First-principles data

We ran DFT (r2SCAN) on the ZnMn₈Ti₂Hf (201̄) surface [Cm, No. 8] and found that its surface energy σ is 1.92 J/m2.
When the (110) surface of FeNiSbAs [Pmn21] is calculated with DFT (r2SCAN), the surface energy σ is 0.86 J/m2.
We ran DFT (r2SCAN) on the (211) surface of NiPt [Pmma] and found that its surface energy σ is 1.98 J/m2.
We ran DFT (r2SCAN) on the (10-14) surface of MgZr2NbO3N3 [R3] and found that its surface energy σ is 1.52 J/m2.
We ran DFT (r2SCAN) on the CoNi₃O₄ (101) surface [R3̄m, No. 166] and found that its surface energy σ is 1.07 J/m2.
When the (301) surface of LuCuO3 [Pnma] is calculated with r²SCAN+U (remark: may be polar), the surface energy σ is 1.38 J/m2.
We ran DFT (r2SCAN) on the Ga₂CuMn₃ (101̄1) surface [P3̄m1, No. 164] and found that its surface energy σ is 1.35 J/m2.
We ran DFT (r2SCAN) on the BiPoONF₂ (010) surface [Pmm2, No. 25] and found that its surface energy σ is 0.34 J/m2.
We ran DFT (r2SCAN) on the ordered Rb₀.₂₅K₀.₇₅Si (211) surface [P4̄3n, No. 218] (remark: may be polar) and found that its surface energy σ is 0.34 J/m2.
We ran DFT (r2SCAN) on the (110) surface of La5RuTl2 [Pbam] and found that its surface energy σ is 0.84 J/m2.
We ran DFT (r2SCAN) on the UCr₂O₆ (101̄0) surface [P3̄1m, No. 162] and found that its surface energy σ is 1.66 J/m2.
We ran DFT (r2SCAN) on the MgBe₂C₃N₆ (112̄0) surface [P3̄c1, No. 165] (remark: perhaps lowered by a distortion) and found that its surface energy σ is 0.29 J/m2.
We ran DFT (r2SCAN) on the MoAlSiO₅ (101) surface [Pmc2₁, No. 26] (remark: may be polar) and found that its surface energy σ is 1.40 J/m2.
When the BiNb₆Sb (321) surface [F4₁32, No. 210] is calculated with DFT (r2SCAN), the surface energy σ is 2.06 J/m2.
When the VTiNd₂O₆ (110) surface [P2₁/c, No. 14] is calculated with DFT (r2SCAN), the surface energy σ is 1.59 J/m2.
When the V₇Mg₃Si₅O₂₀ (201) surface [C2/m, No. 12] is calculated with r²SCAN+U (remark: may be polar), the surface energy σ is 1.84 J/m2.
We ran DFT (r2SCAN) on the Hg₂Li₃NaO₄ (101̄) surface [Pm, No. 6] (remark: may be polar) and found that its surface energy σ is 0.50 J/m2.
When the (120) surface of La2MgGeO6 [Fdd2] is calculated with DFT (r2SCAN), the surface energy σ is 1.35 J/m2.
When the (22-1) surface of LaMoN3 [C2/c] is calculated with DFT-PBEsol, the surface energy σ is 1.05 J/m2.
We ran DFT (r2SCAN) on the Mo₁₃Ti₃ (001) surface [Amm2, No. 38] and found that its surface energy σ is 2.84 J/m2.
We ran DFT (r2SCAN) on the NiO₂ (110) surface [P4₂/mnm, No. 136] and found that its surface energy σ is 0.69 J/m2.
We ran r²SCAN+rVV10 on the Cr₄LiSe₅ (100) surface [I4/m, No. 87] and found that its surface energy σ is 0.70 J/m2.
When the PbFe₅Y₁₂ (100) surface [Immm, No. 71] is calculated with DFT (LDA), the surface energy σ is 1.07 J/m2.
When the Bi₂Au₃CsFr₂ (0001) surface [R3̄m, No. 166] is calculated with DFT (r2SCAN) (remark: may be polar), the surface energy σ is 0.22 J/m2.
We ran DFT (r2SCAN) on the IrBaGe₃ (103) surface [I4mm, No. 107] and found that its surface energy σ is 0.95 J/m2.
When the Ge₆Sb (0001) surface [R3̄m, No. 166] is calculated with DFT (r2SCAN), the surface energy σ is 0.04 J/m2.
When the (001) surface of Ba3La2V5O15 [P4/mmm] is calculated with DFT (r2SCAN), the surface energy σ is 1.12 J/m2.
We ran DFT (r2SCAN) on the Mn₂PrSi₂ (105) surface [I4/mmm, No. 139] and found that its surface energy σ is 1.44 J/m2.
When the (100) surface of FePtSi [Pnma] is calculated with DFT (r2SCAN), the surface energy σ is 1.57 J/m2.
When the Hf₃Te (001) surface [C2/m, No. 12] is calculated with DFT (r2SCAN), the surface energy σ is 0.06 J/m2.
We ran DFT (r2SCAN) on the Cs₃TeO₃Cl (112̄0) surface [P3m1, No. 156] and found that its surface energy σ is 0.09 J/m2.
When the InCo₂Ti₂ (201) surface [P4/mbm, No. 127] is calculated with DFT (r2SCAN), the surface energy σ is 1.79 J/m2.